First-principles data

With PBEsol ΔSCF on r2SCAN geometries, we obtain for an O atom (bonded to 3 Al at 1.81 to 1.84 Å; 4.4 Å into the amorphous Al2O3 from the electrode's outer plane) in a stack of Pt/a-Al<sub>2</sub>O<sub>3</sub>/Pt junction with (111)-oriented electrodes (remark: atoms' shifts narrowly missed their lab check; one small model of the interface; the shift's zero is unsure by a few tenths of an eV) an O 1s peak shift toward higher binding energy from the average position in a-Al<sub>2</sub>O<sub>3</sub> at 3 to 5.5 Å from the metal surface of 0.40 eV, an O 1s ΔBE (initial state only, vs. the a-Al<sub>2</sub>O<sub>3</sub> average taken 3–5.5 Å from the metal) of 0.41 eV and a final-state screening component of the O 1s XPS shift relative to the mean line 3–5.5 Å into the amorphous Al<sub>2</sub>O<sub>3</sub> from the metal of -0.01 eV.
With HSE06 ΔSCF, we obtain for an O atom (bonded to 3 Hf at 2.08 to 2.16 Å; 4.3 Å into the amorphous HfO2 from the SiO2/HfO2 interface nearest the channel's upper face) in a stack of HfO2/SiO2 on Si0.5Ge0.5(001) strained to Si (remark: atoms' shifts narrowly missed their lab check; one small model of the interface; the alloy is an ordered stand-in; includes this model's interface dipole) a ΔE<sub>B</sub>(O 1s) relative to the average inside the amorphous SiO<sub>2</sub> on the upper channel face of -1.68 eV.
With PBEsol ΔSCF on HSE06 geometries, we obtain for an O atom (bonded to 3 Hf at 2.00 to 2.28 Å; 2.4 Å from the defect's centre; 4.5 Å into the amorphous HfO2 from the interface) at an O vacancy (charge +2; 3.7 Å into the amorphous HfO2 from the interface) in a stack of a-HfO<sub>2</sub>/a-InGaZnO<sub>4</sub> stack (remark: atoms' shifts narrowly missed their lab check; one small model of the interface; includes a wider rearrangement of the stack) a core-level shift (CLS) of O 1s from its mean binding energy inside the pristine (defect-free) amorphous HfO<sub>2</sub> of 0.75 eV, an initial-state component of the O 1s binding-energy shift, referenced to the average peak position inside the pristine a-HfO<sub>2</sub> of 0.78 eV and a core-hole relaxation contribution to the O 1s chemical shift vs. the defect-free a-HfO<sub>2</sub> interior average of -0.03 eV.
With r2SCAN ΔSCF, we obtain for an O atom (neighbours Ga at 1.83 Å (which has 4 O), Ga at 1.92 Å (5 O), Ga at 2.05 Å (5 O)) in amorphous Ga-Zn oxide (Ga:Zn = 5:1) (defect-free, quenched sample 6) (remark: not checked against measurements; a learned potential made the glass) an O 1s binding energy relative to the average for oxygen in the defect-free film of -0.11 eV.
Calculations on an O atom (bonded to 1 Ga at 1.99 Å, 2 Zn at 2.03 to 2.04 Å and 1 Sn at 2.17 Å; bonded to the added Sn; 2.4 Å into the amorphous InGaZnO4 from the interface) at Sn on Ga's site with added H (charge +2; 2.0 Å into the amorphous InGaZnO4 from the interface) in a stack of amorphous Al2O3 on amorphous InGaZnO4 with r2SCAN ΔSCF on HSE06 geometries (remark: atoms' shifts narrowly missed their lab check; one small model of the interface; includes a wider rearrangement of the stack) yield a change in the same atom's O 1s binding energy on introducing the defect of 0.75 eV.
Calculations on an O atom (bonded to 2 Si at 1.63 to 1.64 Å with an angle of 149°; 2.0 Å from the defect's centre; at the Si/SiO2 interface at the channel's upper face) at a Si dangling bond (backed by two Si and one O) with added F (charge 0; 0.1 Å into the amorphous SiO2 from the Si/SiO2 interface at the channel's upper face) in a stack of HfO2/SiO2 on Si(001) (model 2) with PBEsol ΔSCF on HSE06 geometries (remark: atoms' shifts narrowly missed their lab check; one small model of the interface) yield a change in the same atom's O 1s binding energy on introducing the defect of 0.14 eV, an O 1s chemical shift due to initial-state effects, relative to the same atom in the defect-free system of 0.11 eV and a final-state contribution to the O 1s core-level shift relative to the same atom without the defect of 0.03 eV.
Calculations on an O atom (bonded to 2 Si at 1.61 to 1.70 Å with an angle of 160°; 1.7 Å from the defect's centre; at the Si/SiO2 interface at the channel's lower face) at a Si dangling bond (backed by two Si and one O) (charge -1; 0.1 Å into the Si from the Si/SiO2 interface at the channel's lower face) in a stack of Hf0.5Zr0.5O2/SiO2 on Si(001) with r2SCAN ΔSCF on HSE06 geometries (remark: atoms' shifts narrowly missed their lab check; one small model of the interface) yield a ΔE<sub>B</sub>(O 1s) relative to the average inside the defect-free amorphous SiO<sub>2</sub> on the upper channel surface of -2.22 eV.
Calculations on an O atom (bonded to 2 W at 2.05 to 2.18 Å and 2 Hf at 2.14 to 2.21 Å; 3.9 Å from the defect's centre; 1.6 Å into the orthorhombic Hf0.5Zr0.5O2 from the electrode's outer plane that the polarization points towards) at F on O's site (2.1 Å into the orthorhombic Hf0.5Zr0.5O2 from the electrode's outer plane that the polarization points towards) in a stack of orthorhombic Hf0.5Zr0.5O2 between W(001) electrodes with LAK ΔSCF on r2SCAN geometries (remark: atoms' shifts narrowly missed their lab check; one small model of the interface) yield a change in the same atom's O 1s binding energy on introducing the defect of 0.09 eV.
Calculations on an O atom (neighbours Ga at 1.87 Å (which has 4 O), Ga at 1.88 Å (4 O), In at 2.21 Å (5 O)) in InGaZnO<sub>4</sub> quenched into the amorphous state at 3 K ps⁻¹ (no defects, quench #6) with r2SCAN ΔSCF (remark: not checked against measurements; a learned potential made the glass) yield an O 1s binding energy relative to the average for oxygen in the defect-free film of 0.10 eV.
With HSE06 ΔSCF on r2SCAN geometries, we obtain for an O atom (of a hydroxyl; neighbours Ga at 1.89 Å (which has 5 O), Zn at 2.00 Å (4 O); H at 0.976 Å; 0.98 Å from the defect) at interstitial H (charge +1; as a hydroxyl; nearest metals Ga at 2.4 Å, Zn at 2.6 Å, Ga at 2.7 Å, Ga at 3.3 Å and In at 3.4 Å) in a-In–Ga–Zn–O with cation ratio In:Ga:Zn = 1:2:1 (remark: a learned potential made the glass; without the cell's charged background, about 0.2 eV higher per unit of positive charge) an O 1s binding energy relative to the average for oxygen in the defect-free film of 2.02 eV.
Calculations on an O atom (neighbours In at 2.08 Å (which has 5 O), In at 2.22 Å (5 O), In at 2.25 Å (5 O), In at 2.36 Å (6 O)) in a-In–Ga–Zn–O with cation ratio In:Ga:Zn = 10:1:1 (no defects, quench #5) with LAK ΔSCF on r2SCAN geometries (remark: not checked against measurements; a learned potential made the glass) yield an O 1s binding energy relative to the average for oxygen in the defect-free film of 0.22 eV.
Calculations on an O atom (neighbours Ga at 1.85 Å (which has 4 O), Zn at 1.97 Å (3 O), Zn at 2.04 Å (5 O), Zn at 2.21 Å (4 O); 2.92 Å from the defect) at an O vacancy (charge 0; the missing O was bonded to 1 Ga and 3 Zn; nearest metals Ga at 1.6 Å, Zn at 1.6 Å, Zn at 2.1 Å, Zn at 2.4 Å and Ga at 3.4 Å) in a-In–Ga–Zn–O with cation ratio In:Ga:Zn = 1:3:6 with LAK ΔSCF on r2SCAN geometries (remark: not checked against measurements; a learned potential made the glass) yield an O 1s binding energy relative to the average for oxygen in the defect-free film of 0.02 eV.
With HSE06 ΔSCF on r2SCAN geometries, we obtain for an O atom (neighbours Ga at 1.85 Å (which has 4 O), Zn at 2.02 Å (4 O), Ga at 2.15 Å (6 O), In at 2.17 Å (5 O); 3.77 Å from the defect) at an O vacancy (charge +2; the missing O was bonded to 1 In, 2 Ga and 1 Zn; nearest metals In at 2.0 Å, Ga at 2.0 Å, Zn at 2.2 Å, Ga at 2.4 Å and Ga at 3.4 Å) in amorphous In-Ga-Zn oxide (In:Ga:Zn = 2:3:1) (remark: not checked against measurements; a learned potential made the glass; includes a lasting rearrangement of the glass; without the cell's charged background, about 0.2 eV higher per unit of positive charge) an O 1s binding energy relative to the average for oxygen in the defect-free film of 0.25 eV.
Calculations on an O atom (bonded to C and Al) of intact adsorbed Al(OMe)3 on bare (111)-oriented copper surface (surface coverage 1.14 nm⁻²) with PBEsol ΔSCF on r2SCAN+rVV10 geometries (remark: not checked against measurements) yield a core-level O 1s binding-energy shift (relative to O bonded to C and Al in gaseous Al(OMe)3, after adding the adsorbate-free surface's work function) of -1.88 eV.
Calculations on an O atom (bonded to Mo, and to Hf of the surface; one of 2 alike) of intact adsorbed MoO2Cl2 on a-HfO<sub>2</sub> (6.7 F/nm²) (surface coverage 0.84 nm⁻²) with HSE06 ΔSCF on r2SCAN+rVV10 geometries (remark: not checked against measurements; one small patch, and a learned potential made the glass; the surface is metastable, as it has a lower form; at best metastable, as a reacted form is lower; less sure, as electrons probably drifted into a level that the hole pulls down) yield an E<sub>B</sub>(O 1s) − E<sub>B</sub>(O 1s, O bonded to Mo in MoO<sub>2</sub>Cl<sub>2</sub> gas) of -0.16 eV.
Calculations on an O atom (bonded to 1 H at 1.00 Å and 3 Hf at 2.17 to 2.31 Å; bonded to the added H; 3.3 Å into the amorphous HfO2 from the interface) at an O vacancy with added 2 H (charge +4; 1.0 Å into the amorphous HfO2 from the interface) in a stack of a-HfO<sub>2</sub>/a-InGa<sub>3</sub>Zn<sub>2</sub>O<sub>8</sub> stack with r2SCAN ΔSCF on HSE06 geometries (remark: atoms' shifts narrowly missed their lab check; one small model of the interface; includes a wider rearrangement of the stack; the passivant doesn't stay bonded at the defect) yield a core-level shift (CLS) of O 1s from its mean binding energy inside the pristine (defect-free) amorphous HfO<sub>2</sub> of 1.98 eV.
Calculations on an O atom (neighbours In at 2.03 Å (which has 4 O), Zn at 2.05 Å (3 O), In at 2.13 Å (5 O), In at 2.29 Å (6 O); 2.96 Å from the defect) at an O vacancy with one H 2.2 Å away (charge -1; as H on metal; the missing O was bonded to 1 In and 3 Zn; the metals nearest to the vacant site are Zn at 1.5 Å, In at 1.9 Å, Zn at 2.4 Å, Zn at 2.5 Å and Zn at 3.7 Å) in a-In–Ga–Zn–O with cation ratio In:Ga:Zn = 2:1:2 with HSE06 ΔSCF on r2SCAN geometries (remark: not checked against measurements; a learned potential made the glass; metals trap two of the electrons, and in HSE06 such forms are almost never as stable as charge +1; without the cell's charged background, about 0.2 eV higher per unit of positive charge) yield an O 1s binding energy relative to the average for oxygen in the defect-free film of 0.25 eV.
Calculations on an O atom (neighbours Zn at 2.02 Å (which has 4 O), In at 2.10 Å (5 O), In at 2.14 Å (4 O), In at 2.19 Å (6 O)) in amorphous In-Zn-O with In:Zn = 2:1 (no defects, quench #6) with r2SCAN ΔSCF (remark: not checked against measurements; a learned potential made the glass) yield an O 1s binding energy relative to the average for oxygen in the defect-free film of 0.47 eV.
With PBEsol ΔSCF on HSE06 geometries, we obtain for an O atom (bonded to 3 Al at 1.79 to 1.94 Å; 6.4 Å from the defect's centre; 2.8 Å into the amorphous Al2O3 from the interface) at an O vacancy with added 2 H (charge 0; 0.2 Å into the Si from the interface) in a stack of Al<sub>2</sub>O<sub>3</sub>/Si(001) (remark: atoms' shifts narrowly missed their lab check; one small model of the interface; includes a wider rearrangement of the stack) a core-level shift (CLS) of O 1s from its mean binding energy inside the pristine (defect-free) amorphous Al<sub>2</sub>O<sub>3</sub> of -0.41 eV, an initial-state component of the O 1s binding-energy shift, referenced to the average peak position inside the pristine a-Al<sub>2</sub>O<sub>3</sub> of -0.20 eV and a core-hole relaxation contribution to the O 1s chemical shift vs. the defect-free a-Al<sub>2</sub>O<sub>3</sub> interior average of -0.21 eV.
With r2SCAN ΔSCF, we obtain for an O atom (neighbours Zn at 1.95 Å (which has 4 O), Zn at 1.98 Å (4 O), Zn at 2.01 Å (4 O), Zn at 2.02 Å (3 O); 3.26 Å from the defect) at an O vacancy (charge 0; the missing O was bonded to 4 Zn; nearest metals Zn at 1.5 Å, Zn at 1.6 Å, Zn at 1.9 Å, Zn at 2.2 Å and Zn at 3.1 Å) in amorphous Ga-Zn-O with Ga:Zn = 1:2 (remark: not checked against measurements; a learned potential made the glass) an O 1s binding energy relative to the average for oxygen in the defect-free film of -0.28 eV.
With r2SCAN ΔSCF on r2SCAN+rVV10 geometries, we obtain for an O atom (in C4H13N2OTi; bonded to H and Ti; accepting an H bond from O) of the adsorbed product of the step O-Ti(NMe2)3* + H2O → O-Ti(NMe2)2(OH)* + HNMe2 (earlier: Ti(NMe2)4 binds at O-H and loses NMe2 as HNMe2) on hexagonal La<sub>2</sub>O<sub>3</sub>(0001) hydroxylated to 10.0 OH groups/nm² (surface coverage 0.83 nm⁻²) (remark: not checked against measurements; one of several forms of this termination; the surface is metastable, as it has a lower form; the product may have lower forms; a little less sure, as it converged slowly) a ΔBE(O 1s) vs. gas-phase H<sub>2</sub>O (reference O bonded to 2 H) of -4.99 eV and a screening contribution to the O 1s binding energy shift with respect to O bound to 2 H atoms in gaseous H<sub>2</sub>O of -3.28 eV.
With LAK ΔSCF on r2SCAN geometries, we obtain for an O atom (neighbours Zn at 1.93 Å (which has 4 O), Zn at 1.97 Å (4 O), Zn at 1.98 Å (4 O), In at 2.40 Å (5 O); 3.06 Å from the defect) at an O vacancy (charge 0; the missing O was bonded to 3 In and 1 Zn; nearest metals Zn at 1.7 Å, In at 2.0 Å, In at 2.2 Å, In at 2.8 Å and Zn at 3.0 Å) in a-In–Ga–Zn–O with cation ratio In:Ga:Zn = 5:1:3 (remark: not checked against measurements; a learned potential made the glass; it may ionize in a larger cell) an O 1s binding energy relative to the average for oxygen in the defect-free film of -0.50 eV.
With HSE06 ΔSCF, we obtain for an O atom (bonded to 1 B at 1.36 Å and 1 Si at 1.70 Å with an angle of 135°; bonded to the added B; 0.2 Å into the Si from the interface) at a Si dangling bond (backed by two Si and one O) with B in place of the Si (charge 0; 0.9 Å into the Si from the interface) in a stack of HfO<sub>2</sub>/Si(001) (remark: atoms' shifts narrowly missed their lab check; one small model of the interface; includes this model's interface dipole) a core-level shift (CLS) of O 1s from its mean binding energy inside the pristine (defect-free) amorphous HfO<sub>2</sub> of 1.38 eV.
With HSE06 ΔSCF, we obtain for an O atom (bonded to 1 B at 1.33 Å and 1 Si at 1.66 Å with an angle of 136°; bonded to the added B; 0.2 Å into the Si0.75Ge0.25 from the Si0.75Ge0.25/SiO2 interface at the channel's lower face) at a Si dangling bond (backed by two Ge and one O) with B in place of the Si (charge 0; 0.9 Å into the Si0.75Ge0.25 from the Si0.75Ge0.25/SiO2 interface at the channel's lower face) in a stack of HfO2/SiO2 on Si0.75Ge0.25(001) strained to Si (remark: atoms' shifts narrowly missed their lab check; one small model of the interface; the alloy is an ordered stand-in) a change in the same atom's O 1s binding energy on introducing the defect of 0.55 eV.
With r2SCAN ΔSCF on HSE06 geometries, we obtain for an O atom (bonded to 1 Si at 1.64 Å and 2 Zr at 2.08 to 2.75 Å; 3.5 Å from the defect's centre; 0.9 Å into the amorphous SiO2 from the interface) at interstitial H (charge +1; 2.0 Å into the amorphous SiO2 from the interface) in a stack of amorphous ZrO2 on amorphous SiO2 (remark: atoms' shifts narrowly missed their lab check; one small model of the interface) a change in the same atom's O 1s binding energy on introducing the defect of 0.24 eV.
With LAK ΔSCF on r2SCAN geometries, we obtain for an O atom (of a hydroxyl; neighbours Ga at 1.83 Å (which has 4 O), Zn at 2.01 Å (5 O); H at 1.008 Å; 1.01 Å from the defect) at interstitial H (charge +1; as a hydroxyl; nearest metals Ga at 2.3 Å, Ga at 2.4 Å, Zn at 2.5 Å, Zn at 2.6 Å and Ga at 3.1 Å) in a-In–Ga–Zn–O with cation ratio In:Ga:Zn = 1:4:1 (remark: a learned potential made the glass; without the cell's charged background, about 0.2 eV higher per unit of positive charge) an O 1s binding energy relative to the average for oxygen in the defect-free film of 1.57 eV.
With r2SCAN ΔSCF on r2SCAN+rVV10 geometries, we obtain for an O atom (in Cl2MoO2; bonded to Mo) of reacted MoO2Cl2 (turned into Cl3MoO2 (with Cl from the slab, on Si)) on chlorine-passivated Si<sub>0.5</sub>Ge<sub>0.5</sub>(100)-2×1 surface (one Cl on each dimer atom) (surface coverage 0.82 nm⁻²) (remark: not checked against measurements; one random arrangement of the alloy; other products may be lower; less sure, as electrons probably drifted into a level that the hole pulls down) an E<sub>B</sub>(O 1s) − E<sub>B</sub>(O 1s, O bonded to Mo in MoO<sub>2</sub>Cl<sub>2</sub> gas) of -1.53 eV and a final-state effect on the O 1s core-electron binding energy shift from O bonded to Mo in gaseous MoO<sub>2</sub>Cl<sub>2</sub> of -2.47 eV.
With PBEsol ΔSCF on HSE06 geometries, we obtain for an O atom (bonded to 1 H at 1.01 Å, 1 Zn at 2.02 Å and 2 In at 2.12 to 2.41 Å; bonded to the added H; 6.6 Å into the amorphous In3GaZn2O8 from the other interface) at Sn on In's site with added H (charge +2; 7.1 Å into the amorphous In3GaZn2O8 from the interface) in a stack of amorphous Al2O3 on amorphous In3GaZn2O8 (remark: atoms' shifts narrowly missed their lab check; one small model of the interface) a change in the same atom's O 1s binding energy on introducing the defect of 2.11 eV, an O 1s chemical shift due to initial-state effects, relative to the same atom in the defect-free system of 1.57 eV and a final-state contribution to the O 1s core-level shift relative to the same atom without the defect of 0.54 eV.
Calculations on the O atom (of those within 4 Å) whose 1s level changes most at an O vacancy holding one H (charge -1; with two electrons trapped on metals) in amorphous In-Ga-O with In:Ga = 1:1 with LAK ΔSCF on r2SCAN geometries (remark: not checked against measurements; a learned potential made the glass; without the cell's charged background, about 0.2 eV higher per unit of positive charge; some sites may ionize in a larger cell; some sites aren't minima in HSE06; some sites include a lasting rearrangement of the glass; most sites are probably less stable than at charge +1) yield a ΔE<sub>B</sub>(O 1s) averaged over the 8 sites with a first coordination shell of 1 In and 2 Ga, measured from the mean O value in the film without defects of -0.38 eV.
With HSE06 ΔSCF, we obtain for an O atom (bonded to 2 Ge at 1.74 to 1.76 Å with an angle of 135°; 2.2 Å from the defect's centre; 0.2 Å into the amorphous GeO2 from the interface) at an O vacancy (charge 0; 0.9 Å into the Ge from the interface) in a stack of GeO<sub>2</sub>/Ge(001) (remark: atoms' shifts narrowly missed their lab check; one small model of the interface) a change in the same atom's O 1s binding energy on introducing the defect of -0.01 eV.
Calculations on an O atom (bonded to 1 Al at 2.06 Å and 3 Hf at 2.08 to 2.23 Å; bonded to the added Al; 4.4 Å into the monoclinic HfO2(010) from the electrode's outer plane) at Al on Hf's site (3.3 Å into the monoclinic HfO2(010) from the electrode's outer plane) in a stack of Mo(110)/monoclinic HfO<sub>2</sub>(010)/Mo(110) with an excess of 5.6 O atoms nm⁻² with PBEsol ΔSCF on r2SCAN geometries (remark: atoms' shifts narrowly missed their lab check; one small model of the interface; atoms move off their sites) yield a change in the same atom's O 1s binding energy on introducing the defect of -0.19 eV, an O 1s chemical shift due to initial-state effects, relative to the same atom in the defect-free system of -0.30 eV and a final-state contribution to the O 1s core-level shift relative to the same atom without the defect of 0.11 eV.
With PBEsol ΔSCF on HSE06 geometries, we obtain for an O atom (bonded to 3 Al at 1.79 to 1.99 Å; 2.6 Å from the defect's centre; 1.6 Å into the amorphous Al2O3 from the interface at the N face (000-1) of GaN) at interstitial H (charge -1; 3.2 Å into the amorphous Al2O3 from the interface at the N face (000-1) of GaN) in a stack of Al<sub>2</sub>O<sub>3</sub>/GaN(0001) interface (remark: atoms' shifts narrowly missed their lab check; one small model of the interface; the glass has partly ordered; includes a wider rearrangement of the stack) a core-level shift (CLS) of O 1s from its mean binding energy inside the pristine (defect-free) amorphous Al<sub>2</sub>O<sub>3</sub> of -0.86 eV, an initial-state component of the O 1s binding-energy shift, referenced to the average peak position inside the pristine a-Al<sub>2</sub>O<sub>3</sub> of -0.48 eV and a core-hole relaxation contribution to the O 1s chemical shift vs. the defect-free a-Al<sub>2</sub>O<sub>3</sub> interior average of -0.38 eV.